First-principles data

orthorhombic NiTe$_2$ (Pnnm, No. 58) was studied in PBEsol+DMFT, where its largest lasting magnetic moment of any d shell in the paramagnetic regime equals 0.118 μ_B, its maximum instantaneous local moment of a d shell equals 1.010 μ_B and its quasiparticle mass enhancement equals 1.252. LiLuNiSn (F-43m) (-2% biaxial strain in the (001) plane) was studied in PBEsol+DMFT, where its largest lasting magnetic moment of any d shell in the paramagnetic regime equals 0.016 μ_B and its maximum instantaneous local moment of a d shell equals 0.981 μ_B. Within PBEsol+DMFT, alpha-MoTe$_2$ ([0001] axis strained uniaxially by -1%) is found to have a largest lasting magnetic moment of any d shell in the paramagnetic regime of 0.000 μ_B and a maximum instantaneous local moment of a d shell of 1.786 μ_B. tetragonal MgVGe (P4/nmm, No. 129) was studied in PBEsol+DMFT, where its largest lasting magnetic moment of any d shell in the paramagnetic regime equals 0.329 μ_B, its maximum instantaneous local moment of a d shell equals 1.930 μ_B and its quasiparticle mass enhancement equals 1.379. Within PBEsol+DMFT, hexagonal Ta$_2$Ru$_3$VN$_6$ (P$\bar{6}$m2, No. 187) (with the lattice vectors of Ta$_2$Nb$_3$VN$_6$) is found to have a largest lasting magnetic moment of any d shell in the paramagnetic regime of 0.221 μ_B, a maximum instantaneous local moment of a d shell of 1.681 μ_B and a quasiparticle mass enhancement of 1.189. Within PBEsol+DMFT, tetragonal ordered Mn$_2$FeGe$_{0.5}$Si$_{0.5}$ (P$\bar{4}$m2, No. 115) (external pressure of 4 GPa) is found to have a largest lasting magnetic moment of any d shell in the paramagnetic regime of 2.623 μ_B and a maximum instantaneous local moment of a d shell of 2.988 μ_B. RhPdO2 (R-3m) (-3% uniaxial strain along [11-20]) was studied in PBEsol+DMFT, where its largest lasting magnetic moment of any d shell in the paramagnetic regime equals 0.095 μ_B, its maximum instantaneous local moment of a d shell equals 1.033 μ_B and its quasiparticle mass enhancement equals 1.274. Within PBEsol+DMFT, tetragonal Pd$_2$InTi (P4/mmm, No. 123) is found to have a largest lasting magnetic moment of any d shell in the paramagnetic regime of 0.185 μ_B, a maximum instantaneous local moment of a d shell of 1.592 μ_B and a quasiparticle mass enhancement of 1.171. Within PBEsol+DMFT, TiIrP (F-43m) is found to have a largest lasting magnetic moment of any d shell in the paramagnetic regime of 0.011 μ_B and a maximum instantaneous local moment of a d shell of 1.537 μ_B. Within PBEsol+DMFT, Zr3Ti3Ge2As (P-62m) is found to have a largest lasting magnetic moment of any d shell in the paramagnetic regime of 0.090 μ_B, a maximum instantaneous local moment of a d shell of 1.639 μ_B and a quasiparticle mass enhancement of 1.105. cubic VNi$_2$Al (Fm$\bar{3}$m, No. 225) was studied in PBEsol+DMFT, where its largest lasting magnetic moment of any d shell in the paramagnetic regime equals 0.482 μ_B, its maximum instantaneous local moment of a d shell equals 1.952 μ_B and its quasiparticle mass enhancement equals 1.464. Within PBEsol+DMFT, anti-CdI2-type Ti$_2$O (P$\bar{3}$m1, No. 164) (+3% shear, axes [11$\bar{2}$0] and [1$\bar{1}$00]) is found to have a largest lasting magnetic moment of any d shell in the paramagnetic regime of 0.068 μ_B, a maximum instantaneous local moment of a d shell of 1.576 μ_B and a quasiparticle mass enhancement of 1.222. cubic TaRhCu$_4$ (F$\bar{4}$3m, No. 216) was studied in PBEsol+DMFT, where its largest lasting magnetic moment of any d shell in the paramagnetic regime equals 0.000 μ_B, its maximum instantaneous local moment of a d shell equals 1.195 μ_B and its quasiparticle mass enhancement equals 1.025. Within PBEsol+DMFT, L12 Ni$_3$In ([001] axis strained uniaxially by +2.4%) is found to have a largest lasting magnetic moment of any d shell in the paramagnetic regime of 0.211 μ_B, a maximum instantaneous local moment of a d shell of 1.004 μ_B and a quasiparticle mass enhancement of 1.915. Within PBEsol+DMFT, C54 TiGe2 (Fddd) is found to have a largest lasting magnetic moment of any d shell in the paramagnetic regime of 0.078 μ_B, a maximum instantaneous local moment of a d shell of 1.637 μ_B and a quasiparticle mass enhancement of 1.114. Within PBEsol+DMFT, Ir2PtRhAl2 (P4mm) is found to have a largest lasting magnetic moment of any d shell in the paramagnetic regime of 0.119 μ_B, a maximum instantaneous local moment of a d shell of 1.190 μ_B and a quasiparticle mass enhancement of 1.053.